DFT-HSE06 predicts that the (010) surface of LiLa2SbO6 [P21/c] (5.7 Å film) has a calculated minimum direct energy gap of 3.999 eV.

DFT-HSE06 gives a neutral O interstitial in TiAl7 [Fm-3m] (32-atom cell) a density of states N(E) averaged over approximately E_F ± 0.4 eV of 0.442 states/eV per atom.

DFT-r2SCAN gives a (1 0 0)-oriented Nb3Si2 surface [P4/mbm, tetragonal] (6.7 Å thick film) a surface energy per unit area of 2.66 J m⁻².

DFT-PBEsol gives MgNbZn2 [P4/mmm] a density of states N(E) averaged over approximately E_F ± 0.4 eV of 0.350 states/eV per atom.

PET-OMat-S (machine-learned potential) predicts that Co3NiIn12 [Amm2, orthorhombic] has a V/N of 21.3 A^3/atom.

DFT-HSE06 gives a bromine substitutional on sulfur (site 3 of 3) in Zn2SSe [Pm, monoclinic] (site fraction 1/6) a calculated widest band gap in the vicinity of the Fermi level of 2.369 eV and a calculated ε(lowest unoccupied) − ε(highest occupied) of 0.000 eV.

HISS gives a (1 0 1)-oriented InGaTe2 surface [I4/mcm, tetragonal] (10.4 Å thick film) a VBM depth below vacuum of 4.53 eV.

MS-B86bl gives a thin film exposing the (110) face of BaGa2Al4 (thickness t ≈ 9 Å (ordered-cell indices), In substitution at the outermost Ga sites) (remark: doubtful) a density of states N(E) averaged over approximately E_F ± 0.2 eV of 0.364 states/eV per atom.

DFT-r2SCAN predicts that Si substituting for Ti in MoSi2-type Ti2Pd [I4/mmm] (1 in 18) has a unit cell dimension a of 3.070 Å, a c-axis lattice parameter of 10.02 Å, an average bond length at the dopant site (14 nearest neighbors) of 2.903 Å and a change in average atomic volume of -1.223 %.

DFT-HSE06 predicts that CsGeO6I [P312, trigonal] has a calculated widest band gap in the vicinity of the Fermi level of 4.676 eV and a calculated ε(lowest unoccupied) − ε(highest occupied) of 4.676 eV.

r²SCAN+SOC gives a (1 1 0)-oriented IrRhIn2 surface [Fm-3m, cubic] (9.1 Å thick film) (remark: doubtful) a density of states N(E) averaged over approximately E_F ± 0.2 eV of 0.487 states/eV per atom.

mBEEF gives a two-dimensional crystal of TiSn2S2Se4 [C2/m, monoclinic] (1-layer-thick film) a conduction band minimum below the vacuum level of 5.85 eV.

PET-OMat-S (machine-learned potential) gives a (1 1 0)-oriented Ti4CoZn3 surface [P4/mmm, tetragonal] (6.4 Å thick film) a surface energy per unit area of 1.69 J m⁻².

DFT-HSE06 predicts that an indium substitutional on antimony in Ca2Pd3Sb [P6_3/mmc, hexagonal] (site fraction 1/6) has a density of states N(E) averaged over approximately E_F ± 0.4 eV of 0.385 states/eV per atom.

DFT-r2SCAN gives a (10-10)-oriented MgYSc2Zn4 surface [R-3m, rhombohedral] (6.8 Å thick film) a vacuum work function of 3.47 eV.

DFT-r2SCAN predicts that a neutral silicon-on-tellurium antisite defect in a sheet of YSiTe3 (40-atom supercell) has a height difference Δz between the highest and lowest atoms of 3.950 Å and a greatest distance moved by any host atom of 0.085 Å.

DFT-r2SCAN gives a (1 1 0)-oriented ZrAu2Al surface [Fm-3m, cubic] (7.0 Å thick film) an avg. NN distance r_NN of 2.821 Å, a slab thickness between the outermost nuclei of 4.683 Å and a minimum interatomic distance of 2.815 Å.

DFT-PBEsol predicts that a sulfur substitutional on oxygen in a sheet of germanium monoxide (site fraction 1/16) (remark: doubtful) has a conduction band minimum below the vacuum level of 3.08 eV.

DFT-HSE06 gives Au substituting for Al (site 3 of 3) in Al4CO4 [Cmc21] (1 in 24) a calculated widest band gap in the vicinity of the Fermi level of 3.067 eV and a calculated ε(lowest unoccupied) − ε(highest occupied) of 1.713 eV.

DFT-PBEsol gives W3Au [Pm-3n, cubic] a density of states N(E) averaged over approximately E_F ± 0.4 eV of 0.687 states/eV per atom.

vdW-DF3-opt2 gives the (001) surface of BaSO4 [Pnma] (7.1 Å film) (remark: doubtful: it includes the strain energy of another functional's geometry) a surface energy per unit area of 0.49 J m⁻².

DFT-HSE06 predicts that a (0 1 0)-oriented Sc4BBrCl4 surface [C2/m, monoclinic] (3.6 Å thick film) has a calculated energy band gap of 0.89 eV.

DFT (LDA) gives an aluminum substitutional on gallium in In3GaBi4 [P-43m, cubic] (site fraction 1/4) (remark: doubtful: it includes the strain energy of another functional's geometry) a substitution energy of 0.14 eV.

TM gives the neutral palladium vacancy in MnPdP [P4/nmm, tetragonal] (24-atom supercell) a density of states N(E) averaged over approximately E_F ± 0.4 eV of 0.465 states/eV per atom, a spin polarization near E_F of -39.91 %, a total spin moment m_s of the cell of 15.64 Bohr magnetons and a max. atomic spin moment m_s of 2.085 Bohr magnetons.